At the HSE level, Sn incorporated on the Cu sublattice in chalcopyrite-type CuPN2 (1/8 substitution) (remark: doubtful: it includes the strain energy of another functional's geometry) shows a substitution energy of 5.4 eV.

At the r²SCAN level, Bi incorporated on the Ta sublattice in TaVN [P3m1, trigonal] (1/9 substitution) shows a substitution energy of 4.5 eV.

According to MACE-MPA-0 (machine-learned potential), Zr substituting for Ta (site 1 of 2) in Ta3V2CN4 [P-6m2] (1 in 12) has a substitution energy of -0.5 eV.

According to r²SCAN, Al substituting for Ga (site 2 of 2) in MnGa2O4 [I-4] (1 in 10) (remark: doubtful) has a substitution energy of -3.0 eV.

According to AM05, Sn incorporated on the P sublattice (next to 4 Al) in In2Al5P3As4 [R3m, rhombohedral] (1/9 substitution) (remark: doubtful: it includes the strain energy of another functional's geometry) has a substitution energy of 2.4 eV.

At the HSE level, O incorporated on the F sublattice in Rb2ZrF6 [P-3m1, trigonal] (1/18 substitution) shows a substitution energy of 4.1 eV.

At the LDA level, Mg substituting for Mn (site 1 of 2) in BiInMn2O6 [R3] (1 in 8) (remark: doubtful: it includes the strain energy of another functional's geometry) shows a substitution energy of -2.1 eV.

According to PET-MAD-S 1.6 (machine-learned potential), Li substituting for Mg in MgLaPd4In2 [R-3m] (1 in 4) has a substitution energy of 0.3 eV.

At the r²SCAN level, Cu incorporated on the Ge sublattice in WGe2 [I4/mmm, tetragonal] (1/18 substitution) (remark: doubtful: it includes the strain energy of another functional's geometry) shows a substitution energy of 0.5 eV.

According to GGA-PBEsol, Sn incorporated on the Tl sublattice in PdTl2F6 [Fm-3m, cubic] (1/8 substitution) (remark: doubtful) has a substitution energy of -0.3 eV.

At the HSE level, Se incorporated on the Sn sublattice in chalcopyrite CdSnP2 (1/8 substitution) shows a substitution energy of 2.8 eV.

At the HSE level, P incorporated on the As sublattice (site 1 of 3) in In8N3As5 [Pmm2, orthorhombic] (1/10 substitution) (remark: doubtful: it includes the strain energy of another functional's geometry) shows a substitution energy of 0.1 eV.

At the BEEF-vdW level, Ta substituting for Ti in LiNbO3-type ZnTiO3 [R3c] (1 in 14) (remark: doubtful: it includes the strain energy of another functional's geometry) shows a substitution energy of 1.3 eV.

At the rev-vdW-DF2 level, Pb incorporated on the Si sublattice (8-fold site) in Nb5Si4 [P6_3/mcm, hexagonal] (1/16 substitution) (remark: doubtful: it includes the strain energy of another functional's geometry) shows a substitution energy of 4.0 eV.

At the MACE-MPA-0 (machine-learned potential) level, Sn incorporated on the Fe sublattice in B2 FeAl (1/16 substitution) shows a substitution energy of 2.2 eV.

According to GGA-PBEsol, Cl incorporated on the Se sublattice in BeAg2GeSe4 [I-4, tetragonal] (1/16 substitution) has a substitution energy of 0.0 eV.

At the WC level, Na incorporated on the Rb sublattice in Rb2HfF6 [P-3m1, trigonal] (1/6 substitution) (remark: doubtful: it includes the strain energy of another functional's geometry) shows a substitution energy of 0.6 eV.

At the rVV10 level, P incorporated on the S sublattice (site 1 of 3) in In5Ga3Se5S3 [P3m1, trigonal] (1/9 substitution) shows a substitution energy of 1.4 eV.

According to r2SCAN+SOC, B incorporated on the C sublattice in Hf2ZnC [P6_3/mmc, hexagonal] (1/8 substitution) (remark: doubtful: it includes the strain energy of another functional's geometry) has a substitution energy of 1.4 eV.

According to mBEEF, Cu substituting for Mg (site 2 of 5) in Mg15Sb [P-6m2] (1 in 45) (remark: doubtful: it includes the strain energy of another functional's geometry) has a substitution energy of 0.1 eV.

At the r²SCAN level, Cu incorporated on the Ir sublattice (site 5 of 5) in Nb5Ir7 [Pmm2, orthorhombic] (1/14 substitution) shows a substitution energy of 1.0 eV.

According to r2SCAN+D3(BJ), Br incorporated on the S sublattice (site 2 of 2) in MgCd2S3 [Immm, orthorhombic] (1/15 substitution) has a substitution energy of 0.5 eV.

According to r²SCAN, Sn incorporated on the As sublattice in BaTaRuAs2 [I-4m2, tetragonal] (1/10 substitution) has a substitution energy of 1.6 eV.

According to r2SCAN+D3(BJ), In incorporated on the Mo sublattice (next to 6 S) in TiMoS3Te [P3m1, trigonal] (1/6 substitution) has a substitution energy of 3.4 eV.

According to GGA-PBEsol, Pb incorporated on the Al sublattice in Ti2Al [I4/mmm, tetragonal] (1/9 substitution) has a substitution energy of 0.7 eV.

According to HSE, Cu incorporated on the Ni sublattice (11-fold site) in Ni6HfGe4 [P-6m2, hexagonal] (1/18 substitution) has a substitution energy of 0.7 eV.

At the HSE06+D3(BJ) level, Pb substituting for As in AsP [P21/m] (1 in 16) (remark: doubtful: it includes the strain energy of another functional's geometry) shows a substitution energy of 0.4 eV.

According to HSE, Sn incorporated on the P sublattice in In3GaPSb3 [P1, triclinic] (1/4 substitution) has a substitution energy of 1.3 eV.

According to GGA-PBEsol, Sb incorporated on the Cd sublattice in wurtz-stannite Cu2CdSiS4 (1/4 substitution) has a substitution energy of 2.3 eV.

At the r²SCAN level, Ga substituting for Hg (site 3 of 4) in CdHg2Te3 [P3m1] (1 in 12) (remark: doubtful) shows a substitution energy of 0.0 eV.

At the GGA-PBEsol level, Sn incorporated on the Cr sublattice in Cr2InTe4 [I4_1/amd, tetragonal] (1/8 substitution) shows a substitution energy of 0.0 eV.

According to LDA, Sn incorporated on the Si sublattice (next to 1 C) in GeSi6C [Amm2, orthorhombic] (1/24 substitution) (remark: doubtful: it includes the strain energy of another functional's geometry) has a substitution energy of 0.8 eV.